Q: What does r2SCAN+rVV10 on rescaled rev-vdW-DF2 geometries give for atomic fluorine incorporated interstitially just below the Si-terminated (111) facet of NiSi₂ (2.0 F atoms/nm², most stable site up to 2.58 Å deep) (remark: the same calculation in rev-vdW-DF2 missed its lab check on pure metals)?
A: The E_abs of F (gas ref. HF − 0.5 H₂, exothermic negative) is 2.37 eV and the E − E(F on surface) is 4.09 eV.

Task: estimate the harmonic transition-state theory on r2SCAN+rVV10//rev-vdW-DF2 result for Si₂H₆* → 2 SiH₃* on the Si-terminated PtSi(011) surface (b < a < c) (remark: the same calculation in rev-vdW-DF2 missed its lab check on barriers).
Answer: log10 of the forward rate constant in s⁻¹ at 200 °C 7.2, log10 of the forward rate constant in s⁻¹ at 300 °C 8.0, log10 of the forward rate constant in s⁻¹ at 400 °C 8.6, base-10 logarithm of the per-site reverse rate constant in s⁻¹ at 300 °C and unit coverages -7.5 and log10 of the reactive sticking coefficient at 300 °C -3.9

Q: What does RPBE//rev-vdW-DF2 give for the Co(CO)(NO)* fragmentation step giving Co(CO)* + NO* on a CoSi(100) slab with an Co/Si mixed termination (remark: an earlier saddle may be higher)?
A: The activation energy (Ea) relative to the adsorbed reactant state is 0.76 eV.

Q: What does HSE06 ΔSCF on r2SCAN geometries give for an In atom (with a share of the trapped electrons; neighbours O at 2.12, 2.14, 2.15, 2.21 and 2.25 Å; nearest metal Zn at 3.18 Å; 2.26 Å from the defect) at an O vacancy (charge 0; the missing O was bonded to 4 In; nearest metals In at 1.7 Å, In at 2.3 Å, In at 2.6 Å, In at 2.7 Å and Ga at 3.4 Å) in amorphous multicomponent oxide with In, Ga and Zn cations in a mole ratio of 10:1:1 (remark: not checked against measurements; a learned potential made the glass; it may ionize in a larger cell)?
A: The EB(In 3d) − ⟨EB(In 3d, defect-free film)⟩ is -0.46 eV.

Q: What does r2SCAN+rVV10 give for the etch step NF3(g) → 2 F (each on 3 Co) + NF (on 3 Co) (NF3 breaking its N-F bond) on clean Co(0001) (0.84 nm² cell) (remark: not checked against measurements)?
A: The activation energy Ea, referenced to the adsorbed state is 0.03 eV, the ETS relative to the separated reactants is -0.37 eV, the reverse barrier is 6.26 eV and the overall barrier (largest rise from any state to a later one) is 0.03 eV.

Q: What does transition-state theory on r2SCAN+rVV10 give for the reaction Mo(cht)(CO)3 → C10H7MoO3* + H* (by C-H scission, with the H going to the surface's N; Mo(cht)(CO)3 = tricarbonyl(cycloheptatriene)molybdenum) on TiN(100) (clean surface) (1.16 nm² cell, gas at 10 Pa) (remark: this method missed its lab check on sticking probabilities; the adsorbed molecule has a nearly broken bond; with estimated vibrations)?
A: The log10 of the forward prefactor in s⁻¹ at 250 °C, with the adsorbed state as the initial state is 12.3 and the log10 of the forward rate constant from the adsorbed state (s⁻¹) at 250 °C is -3.9.

Q: What does LDA on r2SCAN geometries give for the coherent twin boundary with (111) as the twin plane in silver in Fm3̄m (under 2% tensile biaxial strain in the plane) (remark: not checked against measurements)?
A: The fault energy per unit area is 19.0 mJ/m².

Task: estimate the r2SCAN+rVV10//rev-vdW-DF2 result for CCHCHCC(C)O* → CHCHCC(C)O* + C* on Ir(211) (remark: not checked against measurements).
Answer: ΔE_rxn (species adsorbed separately) -0.01 eV

Q: What does r2SCAN-D4//rev-vdW-DF2 give for the sublimation Ga2(C4H7O3)2(Me)4(s) → Ga2(C4H7O3)2(Me)4(g) (C4H7O3 has SMILES COC(=O)C(C)[O-]) (molecular crystal, space group P21/c, 2 formula units per primitive cell) (remark: the same calculation in rev-vdW-DF2 missed its lab check on differences between like compounds)?
A: The static sublimation energy without vibrational contributions is 136.0 kJ mol⁻¹, the ΔH_sub(298 K) is 129.3 kJ mol⁻¹ and the static sublimation energy (D4 dispersion term only) is 77.3 kJ mol⁻¹.

Task: estimate the r2SCAN+rVV10 result for SiO₂(101) (α-cristobalite, 4.9 F/nm² termination + 2.5 adsorbed HF/nm²) (1.63 nm² cell) (remark: a rebuilt layer, which a real surface needn't reach; from a provisional projection).
Answer: ⟨ICOHP⟩ of F–Si bonds, added F bound to 1 Si -9.20 eV and mean ICOBI per F–Si bond, added F with 1 Si neighbors 0.69

Task: estimate the rev-vdW-DF2 result for an adlayer of AlF on Al-terminated γ-TiAl(110) (1.37 nm² cell).
Answer: work function at a coverage of 9.5 per nm² 4.28 eV and mean net charge per adsorbate from Bader analysis, coverage 9.5 per nm² -0.16 e

Task: estimate the HSE06 + Boltzmann transport with a constant relaxation time result for half-Heusler NiZnSb (r2SCAN structure) (remark: the same calculation in r2SCAN missed its lab check on Hall coefficients for a constant mean free path).
Answer: normal Hall coefficient at 295 K (low field, negative for n-type conduction) 1.36 ×10⁻¹⁰ m³/C

Task: estimate the ωB97M-V//PBE0-D3(BJ) result for the gas-phase reaction WCl5(SMe2) → WCl5 + Me2S (remark: this method missed its lab check; spin-orbit coupling is treated only roughly).
Answer: ΔH_diss(298 K) of the bond 92.0 kJ mol⁻¹, ΔrG (298 K, 1 bar) 42 kJ mol⁻¹, ΔrG (500 K, 1 bar) 8 kJ mol⁻¹ and ΔrG (700 K, 1 bar) -24 kJ mol⁻¹

Task: estimate the CCSD(T) with measured sublimation enthalpies and rev-vdW-DF2's formation energy of the solid result for the reaction 13/3 Al(C2H5)3(g) + TiBr4(g) → Al3Ti(s) + 4/3 AlBr3(g) + 13 C2H4(g) + 13/2 H2(g).
Answer: heat of reaction at 298 K (ΔH) 8.45 eV

Q: What does HISS give for an O vacancy occupied by two H in amorphous InGaZnO₄ (mean over sites) (remark: a learned potential made the glass; not checked against measurements; some of its traps are shallow in r2SCAN, and may ionise in a larger cell)?
A: The (+2/0) defect level below the bottom of the conduction band is -0.22 eV and the E_CBM − ε(+2/0), with any energy-lowering hop made in each charge state is -0.17 eV.

Task: estimate the r2SCAN+rVV10 result for orthorhombic antipolar ZrO₂ (space group No. 61, Pbca) containing aluminum on 6.25% of its cation sites and charge-balancing oxygen vacancies on 1.56% of its O sites (clamped to the polar phase's (111) plane at +2% biaxial strain, in its own lowest orientation, one quasi-random Zr30Al2O63 cell) (remark: not checked against measurements).
Answer: smallest pseudocubic lattice constant 5.090 Å, pseudocubic lattice parameter bpc, with apc ≤ bpc ≤ cpc 5.109 Å and largest pseudocubic lattice parameter 5.279 Å

Q: What does DFT-r2SCAN give for an O vacancy in a stack of amorphous SiO2 between TaN(001) electrodes with 4.0 more O per nm² (8.0 Å from the electrode's outer plane at interface 2, in the amorphous SiO2, at a site bonded to 2 Si, 8.0×10¹³ per cm²) (remark: one site in one model; not checked against measurements)?
A: The defect formation energy for electrons exchanged with the electrode Fermi level, with respect to O₂ molecules is 5.45 eV and the energy change on moving this site's O atom to the closer interface (negative if energetically favorable) is 1.71 eV.

Q: What does DFT-HSE06 give for a Si dangling bond (backed by three Si) with added NH2 near the interface of HfO2 on Si(001) (0.6 Å into the Si from interface 1, the upper (001) face of Si against HfO2) (remark: one site in one model; the passivant also bonds to other atoms)?
A: The total spin magnetic moment (q = 0) is 0.00 Bohr magnetons.

Task: estimate the ωB97M-V//PBE0-D3(BJ) result for gaseous Mo(OMe)4 (remark: a ground state's spin is unsure).
Answer: triplet energy relative to the singlet state 3.0 kJ mol⁻¹

Q: What does DFT-r2SCAN give for Li_Ga in wurtzite gallium nitride (charge 0, Cs but nearly C3v symmetry, local vibrational mode: the 4th highest of 5, in a phonon gap) (remark: its lab check passed, but had no case like this)?
A: The harmonic vibrational frequency is 384 1/cm and the ω_harm (⁶Li substituted for ⁷Li at the defect Li) is 394 1/cm.

Q: What does a collision-limit estimate on ωB97M(2)//PBE0-D3(BJ) give for the gas-phase reaction SiH2(C2H4) → SiH2 + C2H4 (remark: not checked against measurements)?
A: The maximum possible log10 k∞ at 200 °C, k∞ in s⁻¹ is -2.9, the maximum possible log10 k∞ at 300 °C, k∞ in s⁻¹ is 0.8 and the maximum possible log10 k∞ at 400 °C, k∞ in s⁻¹ is 3.3.

Task: estimate the DFT-HSE06 result for Rhᵢ in 4H-silicon carbide (net spin 2 μB at charge +1 and 1 μB at charge 0, in a metastable form at charge 0) (remark: the spin is unsure).
Answer: configuration coordinate displacement ΔQ for the +1/0 transition 9.96 amu^½ Å and maximum atomic displacement between charge states +1 and 0 0.91 Å

Task: estimate the scalar-relativistic Hartree-Fock result for the nickel–hafnium neutral-atom pair in isolation (lowest electronic state found, relative to the separate atoms) (remark: not checked against measurements; lacks spin-orbit coupling, which matters here).
Answer: E_int at R = 1.6 Å 10.48 eV, E_int at R = 1.8 Å 5.933 eV and E_int at R = 2 Å 3.328 eV

Task: estimate the transition-state theory on HSE06-D3(BJ)//r2SCAN+rVV10 result for the reaction MoOCl3* + H2 → MoHCl3(OH)* on amorphous Al2O3 with 7.2 OH per nm², carrying the product of O-H* + MoOCl4 → O-MoOCl3* + HCl (1.11 nm² cell, gas at 10 Pa) (remark: not checked against measurements; one patch of a glass that a learned potential made; the product can fall back, so it assumes a further step that takes 1 s; the slab has a lower form; with estimated vibrations).
Answer: log10 of the net turnover frequency in s⁻¹ at 150 °C, neglecting competing reactions -20.2, log10 of the net turnover frequency in s⁻¹ at 250 °C, neglecting competing reactions -15.8, log10 of the net turnover frequency in s⁻¹ at 350 °C, neglecting competing reactions -14.0 and log10 of the net turnover frequency in s⁻¹ at 450 °C, neglecting competing reactions -13.7